formula, symmetry, theory, result
ordered ZnSnSb0.5P1.5, C2, r²SCAN+rVV10, ρ 4.98 g/cm³; formation energy with respect to competing phases 32 meV per atom; crystal binding energy relative to isolated atoms 3.15 eV per atom
Gd3TlO, Pm-3m, r²SCAN+rVV10, ρ 10.33 g/cm³; formation energy with respect to competing phases -5 meV per atom; crystal binding energy relative to isolated atoms 5.13 eV per atom; DOS at the Fermi level 0.40 per eV per atom
HoIn7Sb24S48, Cm, HSE06+D3, ρ 4.60 g/cm³; formation energy with respect to competing phases 123 meV per atom
LiPd2Ag3, Cmmm, r2SCAN, ρ 9.54 g/cm³; formation energy with respect to competing phases 20 meV per atom; crystal binding energy relative to isolated atoms 3.23 eV per atom; DOS at the Fermi level 0.27 per eV per atom
CsNbN2, Pbca, r2SCAN, ρ 4.98 g/cm³; formation energy with respect to competing phases -236 meV per atom; crystal binding energy relative to isolated atoms 5.18 eV per atom
TiSn2, Fddd, r²SCAN+rVV10, ρ 7.15 g/cm³; formation energy with respect to competing phases 36 meV per atom; crystal binding energy relative to isolated atoms 4.21 eV per atom; DOS at the Fermi level 0.69 per eV per atom
Ba16NiGe16Si15, R3, r2SCAN, ρ 5.02 g/cm³; formation energy with respect to competing phases 63 meV per atom; crystal binding energy relative to isolated atoms 4.02 eV per atom; DOS at the Fermi level 0.22 per eV per atom
Ca8La8Fe8Sn7SbO48, P1, r²SCAN+U, ρ 6.00 g/cm³; formation energy with respect to competing phases 33 meV per atom